Simulation summary

Task: estimate the PBEsol on HSE06 geometries result for a vacant Al site next to an interstitial H atom in sapphire (aluminum oxide) (charge 0, spin 1, about C1 symmetry, nucleus: O with 4 Al at 1.86 to 2.05 Å, 4.7 Å from the atom with the most spin) (remark: the ground state is unsure).
Answer: isotropic ¹⁷O hyperfine constant A_iso -10.3 MHz, anisotropic ¹⁷O hyperfine coupling constant b (A∥ = a + 2b) -11.7 MHz, ¹⁷O NQCC 3.13 MHz and Voronoi spin population of the atom 0.144 electrons

Task: estimate the r2SCAN + T-matrix and Boltzmann transport result for As-site N in zinc blende aluminum arsenide (F-43m, No. 216) (neutral, 1e20 defects/cm³) (remark: this method missed its lab check).
Answer: mean defect scattering rate of 0.5 THz phonons 0.013 ns⁻¹, mean defect scattering rate of 1 THz phonons 0.25 ns⁻¹, mean defect scattering rate of 1.5 THz phonons 1.6 ns⁻¹, mean defect scattering rate of 2 THz phonons 6.9 ns⁻¹, mean defect scattering rate of 3 THz phonons 50 ns⁻¹ and mean defect scattering rate of 4 THz phonons 110 ns⁻¹

Q: What does r2SCAN+rVV10 give for the band of the Ge-Si stretch of SiH2 bonded to Cl and Ge (mixed with the motion of the slab's own bonds; one mode per cell) at the reacting site before the step SiH2Cl* → SiH* + HCl(g) (at two bonded surface atoms (Ge-SiH2Cl and Ge-H)) on otherwise H-passivated (110) surface of Si (1.3 nm² cell) (remark: not checked against measurements; this method's intensities are noisy on Si and Ge, and weak ones by twofold or more; less sure, as it couples to atoms that were held)?
A: The IIR per cell (E ⊥ surface) is 0.0 km/mol.

Task: estimate the B2GP-PLYP-D3(BJ)//ωB97X-D3(BJ) result for the gas-phase dissociative ionization e⁻ + TaCl(NMe2) → TaCl + NMe2⁺ + 2 e⁻ (remark: not checked against measurements; a ground state's spin is unsure; spin-contaminated; the ion is taken intact, though it has a lower isomer).
Answer: 0 K thermochemical threshold energy 13.21 eV

Task: estimate the rev-vdW-DF2 result for NO adsorbed on Ni(111).
Answer: nearest surface Ni distance from adsorbate N 1.86 angstrom and N–O bond length in the adsorbate 1.21 angstrom

Q: What does CCSD(T)//ωB97X-D3(BJ) give for gaseous CH2FCH2F (name: 1,2-difluoroethane) (remark: not checked against measurements; the ion is at best metastable)?
A: The vertical electron detachment energy of the weakly bound anionic fragment complex is 4.19 eV.

Q: What does transition-state theory on ωB97M-V//r2SCAN+rVV10 give for the reaction OctSH → C8H17S* + H* (by S-H scission, opening one of the surface's Si-N bonds; OctSH = 1-octanethiol) on amorphous Si3N4 with 4.3 NH2 and 4.3 NH per nm² (2.33 nm² cell, gas at 10 Pa) (remark: r2SCAN+rVV10 missed its lab check on sticking probabilities; its edge-sharing tetrahedra may be unusually reactive; one patch of a glass that a learned potential made; the product can fall back, so it assumes a further step that takes 1 s; the slab has a lower form; with estimated vibrations)?
A: The lg(r_net / s⁻¹) per site, competing pathways excluded, T = 150 °C is -9.7, the lg(r_net / s⁻¹) per site, competing pathways excluded, T = 250 °C is -11.0, the lg(r_net / s⁻¹) per site, competing pathways excluded, T = 350 °C is -11.9 and the lg(r_net / s⁻¹) per site, competing pathways excluded, T = 450 °C is -12.5.

Q: What does LC-ωPBE-D3(BJ)/SMD//B3LYP-D4 give for the aqueous reaction H3PO4 + W(O)2(OH)(OW(O)2(OH)) → W(O)2(OH)(OP(O)(OH)2) + W(O)2(OH)2 (undissociated molecules at 1 mol/L in pure water, no explicit solvent) (remark: checked against only a few measurements)?
A: The free energy of reaction ΔGr (T = 25 °C) is 13.2 kJ mol⁻¹.